Simulation summary

r2SCAN meta-GGA gives In4Ni4LaNa (100) (P2/m, monoclinic) (remark: on the Na side of (100), C next to In and Ni, O to In and Na) a dissociative adsorption barrier of gas-phase CO (r2SCAN) of 0.47 eV, a r²SCAN barrier height ΔE‡ for dissociating adsorbed CO of 1.61 eV and a r2SCAN transition-state energy for CO dissociation of 0.47 eV.